Computed values

Within ωB97X-D3(BJ), the exchange reaction ScBr3(g) + Al(C2H5)3(g) → Sc(C2H5)Br2(g) + Al(C2H5)2Br(g) is found to have a Sc–C internuclear separation for the new bond in the first-listed product of 2.11 Å, a Mayer bond order (MBO) of the newly formed Sc–C bond in the first product of 1.02, a charge on Sc in the first product from Hirshfeld population analysis of 0.55 e, an Al-Br bond length in the second product (bond formed by the reaction) of 2.27 Å, a second-product Mayer bond order for the newly created Al–Br bond of 1.12 and a Hirshfeld charge on Al in the second product of 0.54 e.